Within M11, Re substituting for Ge in β-Ge3N4 [P63/m] (1 in 18) (remark: doubtful) is found to have a calculated largest energy gap near the Fermi level of 7.073 eV.
A Cd<sub>In</sub> center (site 1 of 2) in In<sub>4</sub>BSb<sub>5</sub> [#8] (site fraction 1/12) was studied in v2-sregTM, where its electronic DOS in a window of about ±0.4 eV centered on the Fermi energy equals 0.198 states/eV per atom.
Within GGA-PBEsol, the (010) surface of Ag2GeTe3 [Cc] (20.0 Å film) is found to have an electron affinity of 4.7 eV.
Within PBEsol+DMFT, B substituting for N (site 2 of 3) in Ti3VCN3 [R3m] (1 in 12) is found to have a highest long-lived on-site d-electron moment in the paramagnetic (PM) phase of 0.372 μ_B and a maximum short-time (τ = 0) d-shell moment of 1.839 μ_B.
CaMgCu (100) [#129] (film 16.9 angstroms in thickness) was studied in HSE, where its calculated energy gap equals 0.0 eV.
calcium hafnate (0001) [#148] (film 10.1 angstroms in thickness) was studied in LDA (remark: doubtful: it includes the strain energy of another functional's geometry), where its surface formation energy equals 1.0 J/m².
Within r²SCAN+D3(BJ)-ATM, silver copper sulfide (100) [#62] (film 15.9 angstroms in thickness) is found to have an ionization energy of 3.4 eV.
Within r²SCAN, Se replacing B (3-fold site) in orthorhombic Fe2UB6 [No. 71] (substituted fraction x = 1/18) (remark: doubtful: it includes the strain energy of another functional's geometry) is found to have a ΔE<sub>sub</sub> of 5.2 eV.
Within OFR2, Zn4PS2Cl [I4/mmm] is found to have an electronic DOS in a window of about ±0.4 eV centered on the Fermi energy of 0.177 states/eV per atom.
Within r²SCAN, a neutral Nb vacancy (site 2 of 3) in TiNb5Mo6 [Immm] (24-atom cell) is found to have an electronic DOS in a window of about ±0.4 eV centered on the Fermi energy of 0.929 states/eV per atom.
An Y<sub>Sb</sub>[0] center in YPb<sub>2</sub>SbO<sub>6</sub> [#12] (40 atoms/cell) was studied in GGA-PBEsol (remark: doubtful: the moment doesn't fit the electron count, so bands are partly filled on this k-mesh), where its calculated largest energy gap near the Fermi level equals 1.730 eV and its calculated energy gap between occupied and unoccupied states equals 0.000 eV.
Within HSE03, ZrTiWSi<sub>2</sub> [#65] is found to have an atomic volume of 16 Å³ per atom.